Simulation summary

Compound & System & Functional & Remark & ¹⁷O NMR quadrupolar coupling parameter C_Q [MHz] \\
\hline
amorphous InGaZnO4 (cooled at 270 K/ps) & O atom (bonded to 1 In, 1 Ga and 2 Zn at 1.86 to 2.26 Å), defect-free, quenched sample 8 & r²SCAN with semicore states & such values missed their lab check; a learned potential made the glass & 1.83 \\